Ir(111) + 1.0 O nm⁻² (terrace), etch step *IrO + *O → IrO2(g) (the Ir is an adatom, and takes O from the terrace), 1.02 nm² cell / r2SCAN+rVV10 (remark: not checked against measurements; the open-shell product is less sure) / ΔE<sub>rxn</sub> (to separated products) 4.66 eV / energy change on desorption of the gaseous product 4.08 eV
reaction MoCp2Cl2* + AlH2* → MoCp2Cl* + AlH2Cl* on Mo(110) / optB88-vdW//rev-vdW-DF2 (remark: this method puts whole depositions too far uphill) / Δ<sub>r</sub>E for separately adsorbed species -2.91 eV
the reaction SiH3SiH2* → SiH3* + SiH2* on Cu(111) / optB88-vdW//rev-vdW-DF2 (remark: not checked against measurements) / Δ<sub>r</sub>E for separately adsorbed species 0.02 eV
methylated amorphous SiO2 (a model of SiOCH), with 2.8 Si-CH3 and 1.4 OH per nm², carrying the product of O-H* + Ru(dmbd)(CO)3 → O-Ru(CO)3(dmbd·H)*, reaction Ru(CO)3(dmbd·H)* + H2 → RuH(CO)3* + dmbd·H2, 1.45 nm² cell / ωB97M-V//r2SCAN+rVV10 (remark: not checked against measurements; one patch of a glass that a learned potential made; the slab may have a lower form) / reaction energy before product desorption, relative to the separated reactants -0.01 eV / overall energy change of reaction from isolated reactants to isolated products 0.86 eV / gaseous product desorption energy 0.87 eV
otherwise H-terminated Si(110), reaction SiH3* + H* → SiH2* + H2(g) (elimination from an adsorbed fragment; the group's H leaves with the other site's H) at two bonded surface atoms (Si-SiH3 and Si-H), 1.25 nm² cell / HSE06-D3(BJ)//r2SCAN+rVV10 (remark: not checked against measurements) / reaction energy including product desorption, at the best site found 1.71 eV
clean (110) facet of W, reaction HfCpCl3 → Hf(C5H5)Cl2* + Cl* (HfCpCl3 = trichloro(cyclopentadienyl)hafnium) at a full inhibitor layer of acetic acid (bound by AcOH → C2H3O2* + ½ H2; 7.4 per nm²), less one molecule per cell,, 1.48 nm² cell / rev-vdW-DF2//r2SCAN+rVV10 (remark: not checked against measurements; a product has no bond to the surface, and might desorb; the inhibitors move aside, over an unknown barrier) / reaction energy before product desorption, relative to the separated reactants 1.48 eV
(100)-(2×1) Si<sub>0.5</sub>Ge<sub>0.5</sub> with one F on each dimer atom, etch step (*Ge)SiF3 + H(g) → *Ge• + SiHF3(g) (H• breaking the last Si-Ge back bond, from the Si side; once the site has reacted with 2 F2), at a site where one Si atom starts bonded to F at 1.56, F at 1.59, F at 1.59, Ge at 2.36 Å, 1.22 nm² cell / rev-vdW-DF2//r2SCAN+rVV10 (remark: not checked against measurements; its electronic state is in doubt; one random arrangement of the alloy) / energy of reaction from the isolated reactants to the adsorbed products, without desorption -2.36 eV / energy change on desorption of the gaseous product 0.46 eV
bare Ru(0001) facet, reaction OMe* + H* → MeOH (ligand's removal by adsorbed hydrogen; following MeOH → OMe* + H*), 1.01 nm² cell / r2SCAN+rVV10 (remark: not checked against measurements) / reaction energy with products at infinite separation 1.65 eV / energy change of reaction up to the adsorbed products 0.74 eV / ΔE<sub>des</sub> of the gaseous product 0.91 eV
CH<sub>2</sub>CC* → CH<sub>2</sub>* + C2* on TaN(10-11) (ε phase, N-term.) / RPBE//rev-vdW-DF2 (remark: not checked against measurements) / Δ<sub>r</sub>E for separately adsorbed species 0.12 eV
bare TiN(100), reaction RuCp2 → C10H9Ru* + H* (by C-H scission, on the surface's metal atoms; RuCp2 = bis(cyclopentadienyl)ruthenium) at a full inhibitor layer of bis(dimethylamino)dimethylsilane (bound by SiMe2(NMe2)2 → SiC4H12N* + C2H6N*; 1.1 per nm²), less one molecule per cell,, 1.78 nm² cell / optB88-vdW//r2SCAN+rVV10 (remark: not checked against measurements; other bonds change too) / reaction energy before product desorption, relative to the separated reactants -0.13 eV
elementary step SiBr<sub>2</sub>CH<sub>3</sub>* + * → CH<sub>3</sub>* + SiBr<sub>2</sub>* on Si-terminated Mo<sub>3</sub>Si(110) / RPBE//rev-vdW-DF2 (remark: not checked against measurements) / Δ<sub>r</sub>E for separately adsorbed species 0.23 eV
elementary step cyclo[CH(O)CH<sub>2</sub>CH<sub>2</sub>CHCHCH<sub>2</sub>CH<sub>2</sub>CH]* → cyclo[CCH<sub>2</sub>CH<sub>2</sub>CH(O)CHCH<sub>2</sub>CH<sub>2</sub>CH]* + H* on the Rh(111) surface / rev-vdW-DF2 (remark: not checked against measurements) / Δ<sub>r</sub>E for separately adsorbed species -0.45 eV
elementary step N(CH<sub>3</sub>)<sub>2</sub>* → CH<sub>3</sub>NCH<sub>2</sub>* + H* on the Si termination of C54-TiSi<sub>2</sub>(111) at 8.8 nm⁻² Si precoverage, 1.36 nm² cell / r2SCAN+rVV10//rev-vdW-DF2 (remark: not checked against measurements) / Δ<sub>r</sub>E for separately adsorbed species 0.25 eV
HCHO(ads) → CH<sub>2</sub>(ads) + O(ads) on RhAl(110) with mixed Al/Rh termination / optB88-vdW//rev-vdW-DF2 (remark: not checked against measurements) / Δ<sub>r</sub>E for separately adsorbed species -0.41 eV
hydroxylated α-Al<sub>2</sub>O<sub>3</sub> substrate, (0001) face, bridging OH site density 15.3 nm⁻², reaction O-H* + O-SiH2Cl* → (O)2SiH2* + HCl (later ligand exchange; following O-H* + SiH2Cl2 → O-SiH2Cl* + HCl; the grafted Si is bonded to one O of the surface), 1.37 nm² cell / ωB97M-V//r2SCAN+rVV10 (remark: not checked against measurements) / reaction energy with products at infinite separation 0.77 eV / energy change of reaction up to the adsorbed products 0.44 eV / ΔE<sub>des</sub> of the gaseous product 0.33 eV
reaction Sc(acac)* → Sc(CH3C(O)CHC(CH2)O)* + H* on Sc/Si-terminated ScSi(010) (axes c < a < b), acac: acetylacetonate / optB88-vdW//rev-vdW-DF2 (remark: this method puts whole depositions too far uphill; the program warned about an electronic state) / Δ<sub>r</sub>E for separately adsorbed species 0.10 eV